Calculated properties

Formula; Case; Theory; Remark; Initial-state Bader charge of Ir (no core hole) [e]; Final-state Bader charge of Ir, including the core-hole charge [e]; Range of initial-state Ir 4f7/2 core-level shifts among like atoms (max − min) [eV]
pristine Ir(111); "surface Ir atom (bonded to 9 Ir, and to S of the adsorbate; 0.1 Å above the adsorbate-free surface's top heavy atom; one of 2 alike) beside reacted SOCl2 (split into OS (on Ir) and 2 × Cl (on Ir)), coverage = 0.98/nm2"; r2SCAN on r2SCAN+rVV10 geometries; other products may be lower; -0.01; -0.16; 0.08